Calculated properties

| crystal | symmetry | functional | remark | magnetic moment [μB per atom] |
|---|---|---|---|---|
| tetragonal Y2Tc3NiSi4 | P-4m2 | r²SCAN+rVV10 | - | 0.0 |
| hexagonal ThRh6SbAs3 | P-6m2 | DFT-r2SCAN | - | 0.0 |
| Cs4Sr(O2)3 | P-6m2 | DFT-r2SCAN | - | 0.0 |
| CsBaCl3 | Imma | r²SCAN+rVV10 | - | 0.0 |
| monoclinic MoO3·H2O | Cm | r²SCAN+U+rVV10 | - | 0.0 |
| tetragonal CaNiSb | P4/nmm | r²SCAN+rVV10 | - | 0.0 |
| cubic Ba2ZnWO6 | Fm-3m | r²SCANh | - | 0.0 |
| triclinic Co4AlSi2P | P1 | DFT-PBE | - | 0.0 |
| SrBe9O10 | R3 | DFT-r2SCAN | - | 0.0 |
| rhombohedral ThP2O7 | R-3m | DFT-r2SCAN | - | 0.0 |
| PtAl3 | Pm-3n | DFT-PBE | - | 0.0 |
| monoclinic FeGaAl11 | Cm | DFT-PBE | - | 0.0 |
| orthorhombic KCoIO6 | C2221 | r²SCAN+U | the magnetic order is undecided | 0.1 |
| orthorhombic BaMgTe2 | Pnma | DFT-PBE | - | 0.0 |
| monoclinic LiBH4 | P21 | DFT-r2SCAN | - | 0.0 |
| rhombohedral Na2Cd(CO3)2 | R-3 | DFT-r2SCAN | - | 0.0 |
| tetragonal FeGa2Se4 | P-42c | r²SCAN+rVV10 | - | 0.0 |
| orthorhombic V3Fe2RuSb3 | Imm2 | r²SCAN+rVV10 | - | 0.0 |
| orthorhombic TlAlO3 | Pnma | DFT-HSE06 | - | 0.0 |
| trigonal GeSi2H | P-3m1 | r²SCAN+rVV10 | - | 0.0 |
| orthorhombic C2H7As | Cmc21 | r²SCAN+D4 | - | 0.0 |
| trigonal SrLaZn2Sn2 | P-3m1 | DFT-r2SCAN | - | 0.0 |
| monoclinic GdCu2I5 | C2/c | DFT-r2SCAN | - | 0.9 |
| hexagonal LiZr5Sb3 | P63/mcm | DFT-r2SCAN | - | 0.0 |
| orthorhombic MgCuBe | Imma | DFT-PBE | - | 0.0 |
| monoclinic Li3Mn5N4 | Cm | DFT-r2SCAN | - | 0.0 |
| ZnSe | - | DFT-HSE06 | - | 0.0 |
| tetragonal Na2PdH2 | I4/mmm | r²SCANh | - | 0.0 |
| orthorhombic RbPtAuSe2 | Cmcm | r²SCAN+rVV10 | - | 0.0 |
| orthorhombic (CNCl)3(CO2) | Pmm2 | r²SCAN+D4 | - | 0.0 |
| tetragonal YbTaO | P4/nmm | DFT-PBE | - | 0.0 |
| hexagonal RbTbTe2 | P63/mmc | DFT-PBE | 4f moments left out | 0.0 |